First-principles data

Compound; Theory; Remark; Relative energy of substitutional Co, referenced to the most stable Co state there [eV]; ΔE(Co_Cu–V_Cu) vs. the lowest-energy Co configuration there [eV]; Co interstitial(cy) energy relative to the Co ground-state configuration there [eV]
Co diffusion along the Σ13 (320)[001] symmetric tilt grain boundary in fcc Cu; PBEsol; the same calculation in r2SCAN missed its lab check; 0.00; 0.23; 0.27